- otherwise H-passivated Si(001)-2×1 surface, reaction SiH2Cl* + H* → SiH2* + HCl(g) (elimination from an adsorbed fragment; the group's Cl leaves with the other site's H, and its Si atom bonds to that site) at neighbouring atoms of two dimers in one row (Si-SiH2Cl and Si-H), 2.36 nm² cell: RPBE//r2SCAN+rVV10 (remark: not checked against measurements) ΔE to the non-interacting products (reaction energy) 1.69 eV, reaction energy with products still adsorbed 1.80 eV, E_des of the gaseous product -0.11 eV
- dissociation of adsorbed Ni(CH2CHCH2) into adsorbed Ni(CH2CHCH) and an adsorbed H atom on Ni-terminated δ-Ni2Si(100) (axes b < a < c): rev-vdW-DF2 (remark: this method puts whole depositions too far uphill) reaction energy with each species adsorbed separately 0.53 eV
- CoCl2* + SiH3* → CoCl* + SiH3Cl* on CoSi2(111) (Si termination): optB88-vdW//rev-vdW-DF2 (remark: this method puts whole depositions too far uphill) reaction energy with each species adsorbed separately 0.57 eV
- the reaction Ru(OH)* → Ru* + OH* on Al-terminated RuAl(100): RPBE//rev-vdW-DF2 (remark: this method puts whole depositions too far uphill) reaction energy with each species adsorbed separately -0.36 eV
- F/Si0.5Ge0.5(100)-(2×1) at a coverage of one F on each dimer atom, etch step (*Ge)(*GeF)(*Si)SiF + F2(g) → (*Ge)(*GeF)SiF2 + *SiF (F2 breaking the Si-Si back bond), at the Si that starts bonded to F at 1.59, Si at 2.35, Ge at 2.39 and Ge at 2.47 Å, whose 2.35 Å bond breaks, 1.22 nm² cell: RPBE//r2SCAN+rVV10 (remark: not checked against measurements; one random arrangement of the alloy) ΔE (separated reactants → product) -6.31 eV
- bare Mo(110), reaction Mo(cht)(CO)3 → Mo(cht)(CO)2* + CO* (Mo(cht)(CO)3 = tricarbonyl(cycloheptatriene)molybdenum) at a full inhibitor layer of butanethiol (bound by BuSH → C4H9S* + ½ H2; 5.9 per nm²), less one molecule per cell,, 1.54 nm² cell: r2SCAN+rVV10 (remark: not checked against measurements; a spectator ligand has slipped on or left its metal; other bonds change too; the inhibitors move aside, over an unknown barrier) reaction energy before product desorption, relative to the separated reactants -0.56 eV
- CH3CCH* → CH3CC* + H* on the Si-terminated tetragonal MoSi2(112) surface: RPBE//rev-vdW-DF2 (remark: not checked against measurements; the surface itself rearranges) reaction energy with each species adsorbed separately -0.27 eV
- hydroxylated monoclinic ZrO2(-111) with 4.5×10¹⁴ cm⁻² bridging OH groups, reaction OH* + CF3COOH → O2CCF3* + H2O (surface group's replacement), 1.33 nm² cell: r2SCAN+rVV10 (remark: not checked against measurements) reaction energy at the most stable site found, from separated reactants to separated products -1.31 eV
- PH* + * → H* + P* on Si-terminated Mo3Si(110), with * a surface site: rev-vdW-DF2 (remark: not checked against measurements) reaction energy with each species adsorbed separately -0.07 eV
- bare Cu(111) surface, reaction thiophene → C4H4S* (with its ring open), 0.88 nm² cell: RPBE//r2SCAN+rVV10 (remark: not checked against measurements) reaction energy before product desorption, relative to the separated reactants 1.16 eV
- elementary step CH3C* + * → CH3* + C* on Ir(211): r2SCAN+rVV10//rev-vdW-DF2 (remark: not checked against measurements) reaction energy with each species adsorbed separately 0.10 eV
- CNH2(ads) → CNH(ads) + H(ads) on CoSi(100) with mixed Co/Si termination: RPBE//rev-vdW-DF2 (remark: not checked against measurements) reaction energy with each species adsorbed separately -0.20 eV
- reaction (EtCp)* → cyclo[C(CHCH3)CHCHCHCH]* + H* on Ru/Si-terminated CsCl-type RuSi(110): r2SCAN+rVV10//rev-vdW-DF2 (remark: not checked against measurements) reaction energy with each species adsorbed separately 0.32 eV
- reaction RhCp(CO)* → Rh(Cp)* + CO* on Si-terminated MnP-type RhSi(011) (axes b < a < c): RPBE//rev-vdW-DF2 (remark: this method puts whole depositions too far uphill) reaction energy with each species adsorbed separately -0.27 eV
- amorphous SiO2 with 4.1 OH per nm², reaction [C4H11O2Si]* + Mo(CO)6 → [C4H11O2Si]Mo(CO)5* + CO at a full inhibitor layer of butyltrihydroxysilane (bound by Si(nBu)(OH)3 + H* → SiC4H11O2* + H2O; 2.8 per nm²), 1.45 nm² cell: ωB97M-V//r2SCAN+rVV10 (remark: not checked against measurements; one patch of a glass that a learned potential made; the slab has a lower form) reaction energy before product desorption, relative to the separated reactants 0.15 eV
- decomposition of adsorbed Al(C2H5)Br2 to adsorbed AlBr2 and adsorbed C2H5 on Al/Sc-terminated Al3Sc(111): RPBE//rev-vdW-DF2 (remark: this method puts whole depositions too far uphill) reaction energy with each species adsorbed separately 0.34 eV
- the reaction CH3C(CH2)CH3* → CH3C(CH2)CH2* + H* on Mo/N-terminated β-Mo2N(001): r2SCAN+rVV10//rev-vdW-DF2 (remark: not checked against measurements) reaction energy with each species adsorbed separately -0.35 eV
- loss of one H atom from adsorbed AlH2 to the Pt(111) surface, leaving AlH* and H*: RPBE//rev-vdW-DF2 (remark: this method puts whole depositions too far uphill; a bond is so stretched that an adsorbate may be little more than its pieces) reaction energy with each species adsorbed separately -0.61 eV
- β-Si3N4(0001) with 6.0 NH2 and 6.0 NH per nm², etch step (*N)SiF3 + PF5(g) → *N(PF4) + SiF4(g) (PF5 breaking the last Si-N back bond; once the site has reacted with 2 HF; the site also has a dative bond), 1.50 nm² cell: r2SCAN+rVV10 (remark: not checked against measurements; other bonds change too; the reference surface relaxed to a lower form) E_rxn, isolated reactants to isolated products -0.10 eV
- the reaction CH3CH2CH2* → CH3CH2CH* + H* on Al-terminated θ-CuAl2(001): rev-vdW-DF2 (remark: not checked against measurements) reaction energy with each species adsorbed separately 0.02 eV
- the reaction Al(CH3CH(CH2)CH3)2(CH3O)* → Al(CH3CH(CH2)CH3)2* + CH3O* on Al-terminated Al3Ta(110): RPBE//rev-vdW-DF2 (remark: this method puts whole depositions too far uphill; a bond is so stretched that an adsorbate may be little more than its pieces) reaction energy with each species adsorbed separately 0.54 eV
- bare Ru(0001), reaction Ru(tmm)(CO)3 → Ru(tmm)(CO)2* + CO* (Ru(tmm)(CO)3 = tricarbonyl(trimethylenemethane)ruthenium) at a full inhibitor layer of HCOOH (bound by HCOOH → CHO2* + ½ H2; 7.6 per nm²), less one molecule per cell,, 1.57 nm² cell: rev-vdW-DF2//r2SCAN+rVV10 (remark: not checked against measurements; the inhibitors move aside, over an unknown barrier) reaction energy before product desorption, relative to the separated reactants -0.16 eV
- reaction Ni(Cp)* → Ni(cyclo[CCHCHCHCH])* + H* on Al/Ni-terminated NiAl(110) precovered with 1.8 Ni(Cp) per nm², 1.64 nm² cell: RPBE//rev-vdW-DF2 (remark: this method puts whole depositions too far uphill) reaction energy with each species adsorbed separately 1.18 eV
- loss of one H atom from adsorbed HCO to the Ni(111) surface, leaving CO* and H*: RPBE//rev-vdW-DF2 (remark: not checked against measurements) reaction energy with each species adsorbed separately -1.31 eV
- splitting of molecularly adsorbed H2 into 2 H adatoms on the Si-terminated (112) facet of tetragonal-phase WSi2: r2SCAN+rVV10//rev-vdW-DF2 (remark: not checked against measurements) reaction energy with each species adsorbed separately -1.31 eV
- clean TiN (100) facet, reaction RuCp2 → C10H9Ru* + H* (by C-H scission, on the surface's metal atoms; RuCp2 = bis(cyclopentadienyl)ruthenium) at a full inhibitor layer of 3-hexyne (bound by hexyne → C6H9* + ½ H2; 2.8 per nm²), 1.78 nm² cell: optB88-vdW//r2SCAN+rVV10 (remark: not checked against measurements) reaction energy before product desorption, relative to the separated reactants 1.56 eV
- amorphous Al2O3 with 7.2 OH/nm², reaction [C6H6N]* + GaMe3 → Me* + [C6H6N]GaMe2 (GaMe3 = trimethylgallium) at a full inhibitor layer of aniline (bound by aniline + OH* → C6H6N* + H2O; 4.5 per nm²), 1.11 nm² cell: HSE06-D3(BJ)//r2SCAN+rVV10 (remark: not checked against measurements; one patch of a glass that a learned potential made; the slab has a lower form) ΔE, separated reactants → separated products 2.17 eV
- surface reaction Ti(CH3)Cl(ads) → Ti(CH3)(ads) + Cl(ads) on C49-TiSi2(021) with Si termination (lattice parameters a < c < b): rev-vdW-DF2 (remark: this method puts whole depositions too far uphill) reaction energy with each species adsorbed separately 0.25 eV
- CH3C(CH)OH(ads) → CH3C(CH)O(ads) + H(ads) on NiSi(111) with mixed Ni/Si termination: RPBE//rev-vdW-DF2 (remark: not checked against measurements) reaction energy with each species adsorbed separately -1.28 eV
- reaction TiBr4* + SiCl3* → TiBr3* + SiBrCl3* on Si-terminated TiSi(210) (axes b < c < a): rev-vdW-DF2 (remark: this method puts whole depositions too far uphill) reaction energy with each species adsorbed separately 1.55 eV
- otherwise Cl-passivated Ge(001)-2×1 surface, reaction GeH4(g) → GeH3* + H* (dissociative adsorption) at the two atoms of one dimer (bare Ge and bare Ge), 2.56 nm² cell: HSE06-D3(BJ)//r2SCAN+rVV10 with a ωB97M-V cluster correction (remark: not checked against measurements; other bonds change too; the product isn't quite the equation's) reaction energy ΔE, separated reactants → product -0.17 eV